Calculated properties

* In5RhMg2 [Cmcm]: r2SCAN ρ 6.84 g cm⁻³, E_compound − E_competing phases 47 meV/atom, E_coh 2.83 eV atom⁻¹, density of states at the Fermi energy 0.35 per eV per atom
* AgTa16C8As7 [P-6m2]: r2SCAN shear modulus 128 GPa, Young's modulus 323 GPa
* UK4O5(001) surface [I4/m], slab: large: the study of adsorption in HSE06+D4 (starting from r2SCAN's structures) adsorption energy E_ads of CO calculated using HSE06 with the D4 dispersion correction -1.00 eV
* PdBa3As2 [Pnma]: r2SCAN+rVV10 ρ 5.91 g cm⁻³, E_compound − E_competing phases 2 meV/atom, E_coh 4.07 eV atom⁻¹
* Cu4Ni5(0001) surface [P-3m1], slab: large: BEEF-vdW, on RPBE's structures E_ads of COOH (BEEF-vdW) -0.07 eV, E_ads of HCOO (BEEF-vdW) -0.96 eV, ΔΔE_ads(COOH − HCOO) calculated with BEEF-vdW 0.89 eV
* Ta2SrBaO7 [Immm]: r2SCAN+rVV10 ρ 7.39 g cm⁻³, E_compound − E_competing phases -8 meV/atom, E_coh 7.09 eV atom⁻¹
* MnRh6Zn5 [Cmmm], (131) surface: r2SCAN surface formation energy 2.15 J/m^2
* Y3CdO [Pm-3m]: r2SCAN+rVV10 ρ 6.09 g cm⁻³, E_compound − E_competing phases -15 meV/atom, E_coh 4.93 eV atom⁻¹, density of states at the Fermi energy 0.38 per eV per atom
* FeNiSi [Pnma], (112) surface: r2SCAN work function 4.76 eV
* In2TeS4 [Pnna]: r2SCAN clamped-ion permittivity ε∞ computed with the r2SCAN functional 5.07
* stannite Cu2HgGeS4 [I-42m]: r2SCAN+rVV10 elongation of the equilibrium morphology 1, flatness of the Wulff polyhedron 1.29, weighted surface energy of the Wulff shape 0.60 J/m^2, formation energy E_f of 5 nm NPs -0.281 eV atom⁻¹, relative area of the {001} form in the equilibrium morphology 15.6 %
* SnCdCuAgTe4 [I-4]: r2SCAN+rVV10 ΔEf -0.23 eV atom⁻¹
* GaCuTeSe [I212121], substitutional As on the Te site (As_Te): a hydrogen-like model (on r2SCAN+rVV10's band mass) (remark: a hydrogen-like estimate) acceptor ionisation energy (EA − EV) 0.03 eV, depth ΔE of the deepest defect level from the closer of Ec and Ev 0.03 eV
* strontium aluminate [R-3m]: r2SCAN+U, at the ground state's structure estimated energy of the trivalent cerium 5d state below the bottom of the conduction band 1.15 eV
* FeSc6As2(10-10) surface [P-62m]: the study of a molecule's splitting in DFT (r2SCAN, on a path from the gas that only a learned potential relaxed) (remark: on (10−10)) kinetic barrier to dissociative adsorption of H2 gas with the r2SCAN meta-GGA 0 eV
* dicobalt nitride [Pnnm]: r2SCAN largest atomic magnetic moment 1.10 μB, net magnetization 0.00 T, absolute value of the spin polarization at EF 0.00 %, energy by which FM order is favored over the best competing order -28 meV per magnetic atom
* IrNi2 [Cmcm]: PBEsol ρ 14.72 g cm⁻³, E_compound − E_competing phases 37 meV/atom, density of states at the Fermi energy 1.39 per eV per atom
* Sc6IrO12 [R-3]: r2SCAN ΔEf -3.20 eV atom⁻¹
* SnFe8Cu16Si7Se32 [C2]: r2SCAN shear modulus 28 GPa, Young's modulus 74 GPa
* In2Ru(211) surface [P4/mmm]: r2SCAN surface formation energy 1.32 J/m^2
* Co3Nb2Ge(0001) surface [P63/mmc]: r2SCAN surface formation energy 2.32 J/m^2
* CaGa2O4 [Fd-3m]: r2SCAN+rVV10 computed min. direct gap 3.59 eV
* CuHf2Si2(311) surface [C2/m]: r2SCAN work function 4.05 eV
* VNiO4 [C2/m]: r2SCAN+U (remark: the magnetic order is undecided) largest atomic magnetic moment 1.06 μB, net magnetization 0.17 T, absolute value of the spin polarization at EF 100 %, energy by which FM order is favored over the best competing order 2 meV per magnetic atom
* Al4C2SeS [P3m1]: HSE06 computed min. direct gap 4.05 eV, computed band-gap energy (incl. SOC) 3.32 eV, ρ 2.93 g cm⁻³, E_compound − E_competing phases -21 meV/atom
* boron carbide [Cm], Fe interstitial (Fe_i): the study of a defect (r2SCAN, against HSE06's band edges) ΔHf of the defect at EF = E_VBM + Eg/2 in its most favorable growth limit 4.26 eV, midgap interstitial formation energy E_form relative to the elemental phase 3.89 eV
* Sr2Al2O5 [Ima2], interstitial Al: r2SCAN, against HSE06's band edges depth ΔE of the deepest defect level from the closer of Ec and Ev 0.98 eV
* Cd4TeS3 [I-42m], neutral vacant Cd site (Va_Cd), Cd-rich growth conditions: r2SCAN+rVV10 defect formation energy 3.48 eV
* molybdenum triboride(10-12) surface [R-3m]: r2SCAN work function 5.07 eV
* PZT 50/50 [P4mm], O self-interstitial (O_i): r2SCAN E_bind (single O interstitial) -1.06 eV, change in cell volume induced by one extra oxygen atom 14.1 Å³, change in total cell magnetisation on addition of one oxygen atom 0.00 μB
* Cu4LaCa [Imm2]: r2SCAN ΔEf -0.14 eV atom⁻¹
* MoTa(111) surface [Cmmm]: r2SCAN+rVV10 work function 4.78 eV